| Crystal | System | Functional | Remark | Result |
|---|---|---|---|---|
| 2H-AlN | complex of Ca at the Al position and Hf at the Al position, charge +1, spin 1/2, about C1 symmetry, nucleus: Al with 4 N at 1.85 to 1.90 Å, 1.9 Å from the atom with the most spin, the higher in isotropic coupling's size of 2 such | r2SCAN on HSE06 geometries | the isotropic part lacks core polarization | isotropic ²⁷Al hyperfine coupling a -26.5 MHz; axial ²⁷Al hyperfine coupling b (A∥ = a + 2b) 0.55 MHz |
| a shorted capacitor of wurtzite Al0.67Sc0.33N (0001) between Pt(111) electrodes | 8 cation planes thick, ordered alloy with zigzag chains of the rarer cation, fcc Pt strained to fit the film, abrupt single-domain model, with W in place of the metal of the electrode's first plane at its top interface, polarized toward the top interface | r2SCAN+rVV10 | the same calculation in HSE06 missed its lab check; an electrode reconstructed | electron barrier (interface that the polarization points away from) 1.81 eV; electron barrier (interface that the polarization points toward) 1.54 eV; hole barrier (interface that the polarization points away from) 1.43 eV; hole barrier (interface that the polarization points toward) 1.70 eV |
| monoclinic HfO2(001) after amination, bearing bridging NH2 at 3.8 nm⁻² and bridging OH at 3.8 nm⁻² | band of the wag of NH2 bonded to two Hf (mixed with the twist of NH2 bonded to two Hf; one mode per cell) at the reacting site before the step N-H* + SiMe3(NMe2) → N-SiMe3* + HNMe2, slab model with a cell area of 1.1 nm² | r2SCAN+rVV10 | - | share of the named motion in the band 78 % |
| clean Pt(111) | ordered monolayer of the alkyne C6H10 (R-C≡CH → RCC* + ½ H2, R = butyl), Γ = 4.28 molecules nm⁻², 2/cell | rev-vdW-DF2 | this kind of calculation missed its lab check; includes a rearrangement of the surface | monolayer thickness (from the uncoated surface's top atom to the molecules', not counting H) 6.3 Å |